Computed values

* the reaction AlFI2* → AlFI* + I* on Al/Rh-terminated RhAl(110): harmonic transition-state theory on r²SCAN+rVV10//rev-vdW-DF2 (remark: the same calculation in rev-vdW-DF2 missed its lab check on barriers) reactive sticking coefficient at 300 °C (log10) 0.0
* thermal Ru ALD on Ru(0001) with Ru(MeCp)2 as precursor and N2O as the subsequent co-reactant, doses: 10 Pa for 2 s then 100 Pa for 10 s, with 5 s purges: a mean-field microkinetic model on rev-vdW-DF2 (worse than guessing on published processes) (remark: this model missed its lab check; the model has no sink for the precursor's carbon, so any that stays limits growth; self-limited growth) net GPC (Ru, 400 °C) 1.8 atoms/nm²
* low-density a-InGaZnO4 (ρ = 5.24 g/cm³), O atom (bonded to 4 In; 3.46 Å from the defect) at an O vacancy (charge 0; the missing O was bonded to 1 In and 2 Zn; nearest metals In at 1.7 Å, Zn at 1.7 Å, Zn at 2.9 Å, Ga at 3.1 Å and Ga at 3.3 Å): r2SCAN (remark: such values missed their lab check; a learned potential made the glass) NQCC C_Q for ¹⁷O 1.76 MHz, asymmetry η_Q of the quadrupole coupling tensor 0.36
* one Pt atom on free-standing pristine monolayer InSe, where it lands, in a periodic sheet of 64 atoms: HSE06+rVV10 on r²SCAN+rVV10 geometries HOMO level, with the atom-side vacuum level as zero -6.28 eV, ε_LUMO relative to E_vac on the atom's side -4.13 eV
* Sc-substituted wurtzite AlN (27.1% cation-site substitution), (0001) film at -1% biaxial strain, one quasi-random Al35Sc13N48 cell: PBEsol (remark: the same calculation in r2SCAN+rVV10 missed its lab check) optical dielectric constant normal to the c-axis 5.24, high-frequency relative permittivity ε_∞ along c 5.50
* H-terminated Si(111) (one H per surface Si atom), etch step (*Si)GeHF2 + HF(g) + H2O(g) → *SiH + GeHF3(g) + H2O(g) (HF breaking the last Ge-Si back bond, with H2O as the proton's relay), 1.15 nm² cell: transition-state theory on rev-vdW-DF2//r²SCAN+rVV10 (remark: r2SCAN+rVV10 missed its lab check on barriers) log₁₀ of the surface reaction rate constant k (s⁻¹) from the adsorbed state at 25 °C -15.7, log₁₀ of the surface reaction rate constant k (s⁻¹) from the adsorbed state at 250 °C -4.2, log₁₀ of the surface reaction rate constant k (s⁻¹) from the adsorbed state at 600 °C 1.9
* amorphous In-Ga-Zn-O (In:Ga:Zn = 2:1:2), O atom (bonded to 3 In and 1 Ga at 1.95 to 2.34 Å), defect-free, quenched sample 2: HSE06 on r²SCAN geometries (remark: such values missed their lab check; a learned potential made the glass) NQCC C_Q for ¹⁷O -1.25 MHz
* gas-phase dissociation MoCp(allyl)(CO)2⁺ → MoCp(allyl)(CO) + CO⁺: ωB97M-V//ωB97X-D3(BJ) (remark: not checked against measurements; a ground state's spin is unsure) ΔE of dissociation at 0 K 9.45 eV
* free-standing 2H-WSe2 monolayer with Bi at the Se site: r²SCAN+rVV10 (remark: a lower bound, as the guest's own compounds aren't counted; not checked against measurements) ΔH_f(q = 0), W-rich, Bi referenced to its elemental solid 1.79 eV, ΔH_f(q = 0), Se-rich, Bi referenced to its elemental solid 2.61 eV
* adlayer of SiCl on Si-terminated TiSi2(111) in the C54 phase, 1.36 nm² cell: r²SCAN+rVV10//rev-vdW-DF2 (remark: not checked against measurements; the surface itself rearranges; at best metastable in rev-vdW-DF2) integral formation energy per adsorbate at 5.9 nm⁻² coverage, vs. SiH4(g), HCl(g) and H2(g) -1.21 eV, integral formation energy per adsorbate at 11.0 nm⁻² coverage, vs. SiH4(g), HCl(g) and H2(g) -0.78 eV
* gas-phase release of a singly charged fluorine cation from MoF4Cl⁺ to form MoF3Cl: ωB97M-V//ωB97X-D3(BJ) (remark: not checked against measurements) ΔE of dissociation at 0 K 11.28 eV
* ZrO2 in the tetragonal P42/nmc phase with 12.5% titanium substitution on the cation sublattice, clamped to the polar phase's (111) plane at +2% biaxial strain, in its own lowest orientation, one quasi-random Zr28Ti4O64 cell: LDA (remark: the same calculation in r2SCAN+rVV10 missed its lab check; the tetragonal cell is distorted, and is tetragonal only on average; functionals disagree widely) ε_r^S (static, mean) 43.1, clamped static out-of-plane κ for a fourfold axis about 55° to the film normal 38.3, lowest principal static κ at fixed strain 20.3, middle principal static relative permittivity at fixed strain 50.3, ε_max^S (static, largest principal value) 58.8
* gas-phase reaction InMe2(dmp) + HF → InMe2F + NMe2Pr, dmp: 3-dimethylaminopropyl: transition-state theory on PBE0-D3(BJ) (remark: not checked against measurements; the barrier from the reactants' complex may be much higher) log10(k′/s⁻¹), with k′ the pseudo-first-order rate constant at 100 Pa co-reactant and 200 °C 0.6, log10(k′/s⁻¹), with k′ the pseudo-first-order rate constant at 100 Pa co-reactant and 300 °C 0.9, log10(k′/s⁻¹), with k′ the pseudo-first-order rate constant at 100 Pa co-reactant and 400 °C 1.2
* splitting of a free SnH3(CF3) molecule into neutral SnH2(CF3) and H fragments: PBE0-D3(BJ)//ωB97X-D3(BJ) (remark: not checked against measurements) BDE(0 K) 3.11 eV
* Y-doped layered hexagonal AlN (16.7% of cation sites, layers held flat), clamped to the wurtzite phase's (0001) plane at -1% biaxial strain, one quasi-random Al40Y8N48 cell: LDA (remark: not checked against measurements) lattice parameter a 3.174 Å, c 4.649 Å
* gaseous CFI, name: fluoroiodomethylene: ωB97X-D3(BJ) mode 1 harmonic frequency (3 modes sorted low to high) 307 cm^-1, mode 2 harmonic frequency (3 modes sorted low to high) 615 cm^-1, mode 3 harmonic frequency (3 modes sorted low to high) 1217 cm^-1
* α-cristobalite SiO2(101) with 4.9 NH2 per nm², reaction N-H* + AlMe2(OiPr) → N-AlMe(OiPr)* + CH4 (first ligand exchange), 1.63 nm² cell: RPBE//r²SCAN+rVV10 (remark: r2SCAN+rVV10 missed its lab check on barriers; the surface is metastable, as it has a lower form) activation energy from the adsorbed state 1.48 eV, transition-state energy relative to the separated reactants 1.01 eV, activation energy of the reverse reaction starting from the adsorbed products 2.22 eV
* the gas-phase dissociation GaH3(C2H4)⁺ (rearranged) → GaH3⁺ (as loosely held pieces) + C2H4: ωB97M-V//ωB97X-D3(BJ) (remark: not checked against measurements) ΔE of dissociation at 0 K 2.62 eV
* gaseous RhCl⁺, quartet, cation of: rhodium monochloride: ωB97M-V//ωB97X-D3(BJ) (remark: the doublet is spin-contaminated, so the true gap may differ much) E_elec(S = 1/2) − E_elec(S = 3/2) 0.43 eV
* amorphous Si4O5N2, reaction Si-N + HF → Si-F + H-N of one molecule with one Si-N bond, at one 1.73 Å bond picked as typical, with the attacked Si bonded to 2 O and 2 N, and the leaving N to 3 Si at angles of 131° and 131° to the bond: r²SCAN+rVV10 (remark: not checked against measurements; a learned potential made the glass) relative energy ΔE of the reactant complex (free gas + empty glass = 0) -0.54 eV
* hexagonal aluminum nitride (P6_3mc, No. 186), wurtzite structure, in compression along [0001], other stresses relaxed: r2SCAN volumetric strain (expansion positive) under 9% compressive strain -4.4 %, volumetric strain (expansion positive) under 9.5% compressive strain -4.6 %, volumetric strain (expansion positive) under 10% compressive strain -4.7 %
* an isolated pair of neutral H and Zn atoms, lowest electronic state found, relative to the separate atoms: scalar-relativistic LDA (remark: not checked against measurements) E_int at R = 0.05 Å 5921.1 eV, E_int at R = 0.07 Å 3725.8 eV, E_int at R = 0.1 Å 2193.9 eV, E_int at R = 0.125 Å 1540.1 eV, E_int at R = 0.15 Å 1132.4 eV, E_int at R = 0.2 Å 660.2 eV
* gas-phase dissociation Hf(NHMe)4 → Hf(NHMe)3 + NHMe: PBE0-D3(BJ)//ωB97X-D3(BJ) (remark: not checked against measurements) BDE(0 K) 4.09 eV
* ferroelectric lithium tantalate, Ti(Ta) center: r2SCAN number of unpaired spins in charge state +3 0.0, number of unpaired spins in charge state +2 1, number of unpaired spins in charge state +1 0.0, number of unpaired spins in charge state -1 0.0, number of unpaired spins in charge state -2 1
* anatase TiO2 co-doped with 1 N substituting for O and 1 interstitial H per 16 formula units, lowest arrangement found, stress-free, space group Pm: r²SCAN+rVV10 (remark: not checked against measurements) shortest unit-cell edge 3.772 Å, median cell edge length 3.785 Å, max(a, b, c) 9.540 Å, V_cell/Z 34.05 Å3, max. displacement from ideal site 0.42 Å
* the hcp Ru(0001) / bcc Mo(001) junction, listed from the bottom up, matched at 5:3 surface cells, strained by up to 2.6%, each crystal's close-packed rows turned from the last one's by 14°: r2SCAN (remark: an idealized interface; a lower structure may exist) plane-to-plane distance from the top layer of the lower ruthenium to the bottom layer of the upper molybdenum 0.32 Å, shortest Ru–Mo distance across the interface between the lower Ru and upper Mo slabs 2.46 Å
* Fe-doped polar orthorhombic ZrO2 (Pca2₁) with Fe on 18.8% of cation sites and charge-compensating vacancies on 4.69% of O sites, stress-free, one quasi-random Zr26Fe6O61 cell: r²SCAN+rVV10 (remark: not checked against measurements) tr(ε_∞)/3 5.28
* clean InP(110) surface, C atom (in C6H18HfN3; bonded to 3 H and N; one of 6 alike) of the adsorbed product of the step Hf(NMe2)4 → Hf(NMe2)3* + NMe2*, coverage 0.68 per nm²: PBEsol ΔSCF on r²SCAN+rVV10 geometries (remark: its lab check passed, but had no case like this; the product may have lower forms) C 1s core ionization energy (relative to the vacuum level of the surface with no adsorbate, calibrated using one experimental peak) 290.88 eV
* gaseous Mo(NtBu)F, name: (tert-butylimido)fluoromolybdenum: ωB97M-V without VV10//ωB97X-D3(BJ) (remark: not checked against measurements) rotationally averaged electronic polarisability in the static limit 15.9 Å3
* gas-phase reaction Al(N(CH3)2)2Cp → Al(N(CH3)2)2 + Cp: a collision-limit estimate on ωB97M-V//PBE0-D3(BJ) with Lindemann falloff (remark: not checked against measurements) log10 of the upper limit to the rate constant in s⁻¹ at 300 °C in 100 Pa of N2 -10.3
* gas-phase ligand-exchange reaction PtCl2(CO)2 + SiH2I2 → PtClI(CO)2 + SiH2ClI: transition-state theory with Eckart tunneling on PW6B95-D3(BJ)//ωB97X-D3(BJ) (remark: not checked against measurements) base-10 logarithm of the limiting high-pressure rate constant k_∞ in cm³ molecule⁻¹ s⁻¹ at 100 °C -25.0, base-10 logarithm of the limiting high-pressure rate constant k_∞ in cm³ molecule⁻¹ s⁻¹ at 200 °C -23.0, base-10 logarithm of the limiting high-pressure rate constant k_∞ in cm³ molecule⁻¹ s⁻¹ at 300 °C -21.6, base-10 logarithm of the limiting high-pressure rate constant k_∞ in cm³ molecule⁻¹ s⁻¹ at 400 °C -20.7
* surface-hydroxylated α-Al2O3(0001) with bridge-bonded OH at an areal density of 15.3 nm⁻², band of the antisymmetric Mo-F stretch of F bonded to Mo (4 modes per cell) at the reacting site before the step O-MoF5* + H2O → O-MoF4(OH)* + HF (earlier: MoF6 binds at O-H and loses F as HF), 1.4 nm² cell: rev-vdW-DF2 average length of the stretching bonds 1.896 Å